{"formula": "ZnS", "sg": "F-43m", "case": "intrinsic stacking fault on (111), under 2% compressive biaxial strain in the plane, repeated every 44 Å", "xc": "r2SCAN", "remark": "not checked against measurements; a shift away from the gap comes only from the repetition", "theoretical narrowing of the energy gap E_g [eV]": -0.005, "ΔE_v relative to the perfect crystal [eV]": 0.003, "conduction band minimum relative to that of the pristine bulk [eV]": 0.008}